SevenNet-l3i5 (machine-learned potential) predicts that tetragonal Fe2RuAl3 (space group P4/mmm, #123) has a volume of 12.3 Å³ per atom.
DFT (LDA) predicts that CsTlTaSI5 (space group Imm2) (remark: doubtful: the cell and its end members may not have kept one structure) has an energy of mixing from Cs2TaSI5 and Tl2TaSI5 in the I4mm structure of 3.639 meV/atom.